Computed values

Task: estimate the r²SCAN result for the (100) surface of OsSbTe (P21/c) (12.1 Å film).
Answer: EA 4.59 eV

Q: What does GGA-PBEsol give for the (010) surface of RuCo4Ni (Amm2) (5.0 Å film)?
A: The magnetization M is 1.30 μ_B/atom.

Q: What does SevenNet-0 (machine-learned potential) give for VTi₂CN₂ (I4/mmm, No. 139)?
A: The bulk modulus K is 289 GPa.

Task: estimate the GGA-PBEsol result for YTi2Ir2 (I4/mmm).
Answer: near-Fermi-level density of states (DOS, window half-width ≈ 0.2 eV) 0.962 states/eV per atom, G_VRH 37.56 GPa, Hill-averaged Young's modulus 104.4 GPa, c11 190.2 GPa, c12 140.9 GPa and c13 133.1 GPa

Q: What does rev-vdW-DF2 give for Mo₅Si₃ (C2/c, No. 15)?
A: The near-Fermi-level density of states (DOS, window half-width ≈ 0.4 eV) is 0.638 states/eV per atom.

Task: estimate the HSE result for a neutral nickel monovacancy in L21 SnNi₂Nb (32-atom supercell, referenced to the pure elements) (remark: doubtful: it includes the strain energy of another functional's geometry).
Answer: formation energy 0.85 eV

Task: estimate the HSE result for Au substituting for Mg in Ca2MgSi2O7 (P-421m) (1 in 4).
Answer: substitution energy 7.89 eV

Task: estimate the GGA-PBEsol result for NbV5C4 (P4/m).
Answer: formation energy -0.34 eV/atom

Task: estimate the PET-OMat-S (machine-learned potential) result for a neutral carbon-on-nitrogen antisite defect (site 1 of 3) in MoNb₅C₃N₃ (P3m1, No. 156) (48-atom supercell, referenced to the pure elements).
Answer: formation energy 1.35 eV

Task: estimate the GGA-PBEsol result for zinc substituting for arsenic in PtLaAs (P6₃/mmc, No. 194) (sublattice concentration 1/12).
Answer: substitution energy 1.77 eV

Q: What does EAM (force field) give for NiPd₄Co₅ (P3m1, No. 156)?
A: The bulk modulus K is 173 GPa.

Q: What does r²SCAN give for KAu3Sn3 (Pmmn)?
A: The computed band gap Eg is 0.00 eV.

Q: What does optB86b-vdW give for a neutral Al-on-Ni antisite in Pt3Ni2CuAl6 (Cmmm) (24-atom cell, from the pure elements) (remark: doubtful: it includes the strain energy of another functional's geometry)?
A: The formation energy is 1.55 eV.

Task: estimate the r²SCAN result for Au₅Ta(101̄0) surface (P6̄2m, No. 189) (d_slab = 8.5 Å).
Answer: average nearest-neighbor distance ⟨dNN⟩ 2.731 Å, film thickness t from the outermost nuclear positions 7.064 Å and minimum nearest-neighbour distance 2.697 Å

Q: What does TM give for a neutral Ta vacancy in Ta4Nb (I4/m) (25-atom cell, Nb-rich) (remark: doubtful: it includes the strain energy of another functional's geometry)?
A: The formation energy is 3.55 eV.

Q: What does GGA-PBEsol give for Zn₂TiMg(110) surface (Fm3̄m, No. 225) (d_slab = 8.9 Å)?
A: The vacuum work function is 4.42 eV.

Task: estimate the WC result for Mn5Rh (P-62m) (remark: doubtful: it includes the strain energy of another functional's geometry).
Answer: formation energy -0.05 eV/atom

Q: What does GGA-PBEsol give for gallium substituting for gold in Au₂Nb₃ (I4/mmm, No. 139) (sublattice concentration 1/10)?
A: The substitution energy is -0.07 eV.

Task: estimate the WC result for GaNa₃I₄(100) surface (I4/mmm, No. 139) (d_slab = 9.6 Å) (remark: doubtful: it includes the strain energy of another functional's geometry).
Answer: specific surface energy 0.15 J m-2

Q: What does optB88-vdW give for gold substituting for magnesium in Hg₃MgS₄ (P4̄3m, No. 215) (sublattice concentration 1/4) (remark: doubtful: it includes the strain energy of another functional's geometry)?
A: The substitution energy is 4.20 eV.

Task: estimate the HSE result for the (11-20) surface of PtCu2Al2 (P3m1) (8.1 Å film).
Answer: near-Fermi-level density of states (DOS, window half-width ≈ 0.2 eV) 0.348 states/eV per atom

Q: What does GGA-PBEsol give for a neutral silicon-on-gold antisite defect in AuMn₄SiC₂ (P6̄m2, No. 187) (supercell size: 32 atoms)?
A: The near-Fermi-level density of states (DOS, window half-width ≈ 0.4 eV) is 0.722 states/eV per atom, the degree of spin polarisation around EF is -17.85 %, the total spin magnetic moment of the cell is 28.1 μ_B and the largest local spin magnetic moment μ_spin is 2.080 μ_B.

Q: What does MS0 give for CaGeO₃(001) surface (C2/c, No. 15) (d_slab = 10.7 Å)?
A: The ionization potential (IP) is 5.82 eV.

Q: What does SG4 give for platinum substituting for silicon in orthorhombic SiSe₂ (sublattice concentration 1/12) (remark: doubtful: it includes the strain energy of another functional's geometry)?
A: The substitution energy is 2.26 eV.